* Ba2CuHgO4 (space group P4/mmm): r2SCAN meta-GGA Neel temperature 186 K, mean field temperature 392 K, Curie Weiss temperature -329 K, magnon bandwidth 539 meV, fastest magnon speed 160 km/s, slowest magnon speed 14 km/s
* SrPO3F (space group P21/c): r2SCAN meta-GGA electron effective mass 0.49 m_e
* LaFe12O19 (space group P63/mmc): r²SCAN+U mean Bader basin volume (La) 18.8 Å³, mean Bader basin volume (Fe) 8.0 Å³, mean Bader basin volume (O) 12.1 Å³
* RbPuS4 (space group P4/nbm): r²SCAN shifted to the HSE06 gap refractive index at long wavelengths 2.34, electronic permittivity 5.45, refractive index at 589 nm 2.80, birefringence at long wavelengths 0.434, birefringence at 589 nm 1.116, onset of direct absorption at 1 per μm 2.18 eV